Computed values

[RPBE] Mo diffusion along the (11-23)[1-100] symmetric tilt grain boundary in hcp Ru (remark: the same calculation in r2SCAN missed its lab check): E_m of the substitutional Mo–Ru vacancy pair along [1-100] = 1.19 eV, E_m of the substitutional Mo–Ru vacancy pair along [11-2-2] = 1.19 eV, Mo interstitial(cy) migration barrier along [1-100] = 0.93 eV